crystal & symmetry & system & theory & remark & result & measured \\
\hline
Bi$_{2}$NiPd & P-3m1 & - & GGA-PBE & doubtful: it includes the strain energy of another functional's geometry & formation enthalpy 0.0 eV atom⁻¹ & - \\
Al$_{5}$As$_{4}$GaSb$_{2}$ & P3m1 & - & GGA-PBEsol & doubtful: the gap is so narrow that the bands may be inverted & conduction-band effective mass 0.07 m_e & - \\
Mg2CdHg2S5 & I-4m2 & (100) surface, 8.2 Å film & LDA & doubtful: the cells may differ in a second way, such as a distortion that only some of them made, so their differences needn't come from the stated change & E$_{vac}$ − E$_{VBM}$ 6.0 eV & - \\
alpha-quartz GeO$_{2}$ & P3$_{2}$21 & (0001) face, 7.7 Å film & GGA-PBE & - & mean NN distance 1.771 Å; film thickness t from the outermost nuclear positions 5.624 Å; shortest interatomic distance d$_{min}$ 1.742 Å & - \\
BiClTe & P6$_{3}$mc & - & SevenNet-0+D3(BJ) (machine-learned potential) & - & V/N 32 Å³ per atom & - \\
Al$_{2}$Ti & - & (010)-oriented slab, about 12 Å thick, with Ni for the outermost Al & GGA-PBEsol & - & mean NN distance 2.609 Å; thickness between the outermost atoms 9.903 Å; nearest-neighbor distance between a substituted site and the rest of the film 2.472 Å & - \\
geikielite (MgTiO3) & R-3 & (0001) surface, 13.9 Å film & GGA-PBE & - & computed E$_{gap}$ 3.6 eV & bulk MgTiO3 (geikielite, R-3): band gap 3.7 eV \\
rhombohedral Cr$_{2}$Se$_{3}$ & R-3 & substitutional tin on the chromium site (Sn$_{Cr}$) (site 1 of 3), 25% Sn & GGA-PBE & - & DOS within ~0.4 eV of E$_{F}$ 0.290 states/eV per atom; spin polarization near the Fermi level 42.36 %; total magnetic moment per cell 8.695 μ_B; maximum site-projected spin moment 2.994 μ_B & - \\
S$_{6}$Sn$_{2}$Zr & C2/m & freestanding sheet, 1 layer & r2SCAN+D3(BJ) & - & harmonic mean of the directional hole effective masses 0.406 m_e & - \\
ScAlAs2 & R-3m & - & LDA & - & DOS within ~0.4 eV of E$_{F}$ 0.227 states/eV per atom & - \\
CoNiSi$_{2}$Ta$_{2}$ & R3m & neutral cobalt antisite on the nickel site (Co$_{Ni}$), 24-atom cell & GGA-PBEsol & doubtful & DOS within ~0.4 eV of E$_{F}$ 0.408 states/eV per atom & - \\
rutile-type IrO$_{2}$ & - & (100) face, 4.5 Å film & GGA-PBEsol & - & mean NN distance 1.938 Å; film thickness t from the outermost nuclear positions 4.027 Å; shortest interatomic distance d$_{min}$ 1.936 Å & - \\
CoCu$_{2}$Ni$_{2}$ & I4/mmm & (110) face, 5.2 Å film & GGA-PBEsol & doubtful & DOS within ~0.2 eV of E$_{F}$ 1.449 states/eV per atom & - \\
B$_{2}$CLuNi$_{2}$ & I4/mmm & (100) face, 3.4 Å film & GGA-PBEsol & - & DOS within ~0.2 eV of E$_{F}$ 0.509 states/eV per atom & - \\
ordered W$_{0.75}$Mo$_{0.25}$B$_{2}$ & P3m1 & - & GGA-PBE & - & cell length a 3.019 Å; length of lattice vector c 14.05 Å & - \\
ordered Mg$_{0.2}$Zn$_{0.8}$O & R3m & neutral oxygen vacancy defect (Vac$_{O}$) (site 1 of 5), 30-atom cell & GGA-PBEsol & - & average nearest-neighbor outward relaxation at the defect site -0.070 Å; maximum atomic displacement in the host lattice 0.275 Å & - \\
B19 AuTi & - & (110) face, 4.9 Å film & EAM (force field) & - & E$_{surf}$ 1.0 J/m^2 & - \\
ordered Ge$_{1.5}$Si$_{1.5}$N$_{4}$ & R-3m & substitutional aluminum on the germanium site (Al$_{Ge}$), 1 in 6 & GGA-PBE & doubtful: the moment doesn't fit the electron count, so bands are partly filled on this k-mesh & total magnetic moment per cell 0.810 μ_B; maximum site-projected spin moment 0.109 μ_B & - \\
ordered SnAs$_{0.75}$P$_{0.25}$ & Pm-3m & substitutional tellurium on the phosphorus site (Te$_{P}$), 1 in 4 & r2SCAN+SOC & doubtful: it includes the strain energy of another functional's geometry & substitutional energy -0.5 eV & - \\
GeSiW & P4/nmm & (100) face, 11.4 Å film & GGA-PBEsol & - & E$_{surf}$ 2.5 J/m^2 & - \\
cubic CdTe & F-43m & (110) face, 11.3 Å film & r²SCAN & - & CBM depth below vacuum 3.8 eV & CdTe (cubic, F-43m): electron affinity 4.4 eV \\
O$_{3}$Sn$_{2}$Zn & Cm & - & GGA-PBE & - & conduction-band effective mass 0.82 m_e & - \\
Au$_{8}$Bi$_{3}$InPd$_{4}$ & I4/mmm & - & GGA-PBEsol & - & formation enthalpy -0.1 eV atom⁻¹ & - \\
ordered Ge$_{0.375}$Si$_{0.625}$ & Pm & substitutional arsenic on the silicon site (As$_{Si}$) (site 1 of 5), 1 in 20 & MACE-MPA-0 (machine-learned potential) & - & substitutional energy 0.1 eV & - \\